- manganese(II) metaphosphate (No. 15): r2SCAN+U phonon free energy F_ph(50 K) 95 meV atom⁻¹, phonon free energy F_ph(100 K) 93 meV atom⁻¹, phonon free energy F_ph(200 K) 85 meV atom⁻¹, phonon free energy F_ph(298 K) 71 meV atom⁻¹, phonon free energy F_ph(600 K) -4 meV atom⁻¹, phonon free energy F_ph(1000 K) -153 meV atom⁻¹
- CaIn2P2 (No. 166): r2SCAN+rVV10 phonon free energy F_ph(50 K) 34 meV atom⁻¹, phonon free energy F_ph(100 K) 30 meV atom⁻¹, phonon free energy F_ph(200 K) 11 meV atom⁻¹, phonon free energy F_ph(298 K) -18 meV atom⁻¹, phonon free energy F_ph(600 K) -149 meV atom⁻¹, phonon free energy F_ph(1000 K) -381 meV atom⁻¹